Within optB88-vdW//rev-vdW-DF2, CH₃CH₂CH₂CH/CoSi(100) with mixed Co/Si termination (remark: the same calculation in rev-vdW-DF2 missed its lab check) is found to have a formation energy relative to CH₄(g) and H₂(g) of 2.37 eV.

Within r²SCAN, a Ga atom (bonded to 4 O; 2.80 Å from the defect) at an O vacancy holding one H (charge -1; as H on metal; the missing O was bonded to 1 In and 2 Ga; nearest metals Ga at 1.8 Å, Ga at 2.0 Å, Ga at 2.8 Å, In at 3.0 Å and Zn at 3.3 Å) in amorphous In-Ga-Zn-O (In:Ga:Zn = 1:3:2) (remark: such values missed their lab check; a learned potential made the glass; metals trap two of the electrons, and in HSE06 such forms are almost never as stable as charge +1; includes a lasting rearrangement of the glass) is found to have a quadrupole interaction constant C_Q of the ⁷¹Ga nucleus of -15.6 MHz and a η (EFG) of 0.52.

Within transition-state theory on r2SCAN+rVV10, the reaction Ge2H6(g) + Cl* → GeH3* + GeH3Cl(g) (exchange with a surface group; the two bonds swap partners) at a surface Si atom that is rebonded to a step on stepped Si(001)-2x1:Cl surface, SB steps, rebonded edge structure (4.73 nm² cell) (remark: not checked against measurements) is found to have a log₁₀ of the rate of crossing the barrier from the gas, per free site, in s⁻¹, at p = 1 Torr and T = 400 °C of -13.5, a log₁₀ of the rate of crossing the barrier from the gas, per free site, in s⁻¹, at p = 1 Torr and T = 600 °C of -10.0, a log₁₀ of the rate of crossing the barrier from the gas, per free site, in s⁻¹, at p = 1 Torr and T = 800 °C of -7.7, a log₁₀ of the rate of crossing the barrier from the gas, per free site, in s⁻¹, at p = 1 Torr and T = 1000 °C of -6.2, a log10 of the rate coefficient in s⁻¹ for crossing the barrier out of the adsorbed state at 400 °C of -4.7 and a log10 of the rate coefficient in s⁻¹ for crossing the barrier out of the adsorbed state at 600 °C of -0.8.

Within ωB97M-V//r2SCAN+rVV10, In(acac)3 adsorbed on fluorinated bixbyite In2O3(111), with 10.1 F per nm² (coverage 0.56 per nm², intact) (remark: not checked against measurements; partly dissociated, with a bond stretched by over 18%; one of several forms of this termination) is found to have an Ead (negative values indicate attraction to the surface) of -2.62 eV.

Cu_{Si} in sinoite (Si₂N₂O) (charge 0, spin 3/2, about C1 symmetry, nucleus: N with 2 Si at 1.75 to 1.77 Å and 1 Cu at 1.89 Å, 1.89 Å from the atom with the most spin) was studied in HSE, where its site-projected net spin of p character (PAW sphere) equals 0.593 electrons.

the transfer of one I atom from SiIN(C(CH₃)(NCH(CH₃)₂))(CH(CH₃)₂)* to the Si-terminated CoSi₂(111) surface, leaving SiN(C(CH₃)(NCH(CH₃)₂))(CH(CH₃)₂)* was studied in RPBE//rev-vdW-DF2, where its transition-state energy relative to the adsorbed reactant equals 0.63 eV.

Within r²SCAN, the S_Sc substitutional defect at the Al₃Sc(111)/Ru(0001) coincidence-lattice interface (one solute atom per 0.87 nm², matched at 3:13 surface cells, rotated by 16.1°, Ru strained by 2.7% and 2.7%) (remark: not checked against measurements; an idealized interface, with no sites tried inside the Ru; the conductor would break within itself first) is found to have a free-surface segregation energy from a substitutional site in bulk Al3Sc (negative if bound) (solute on the Ru fracture surface) of -3.05 eV.

Within scalar-relativistic LDA, an isolated pair of neutral Cd and Sn atoms (lowest electronic state found, head-on collision, by centre-of-mass energy) (remark: not checked against measurements) is found to have a distance of closest approach r0 at E = 1000 eV of 0.719 angstrom and a distance of closest approach r0 at E = 3000 eV of 0.520 angstrom.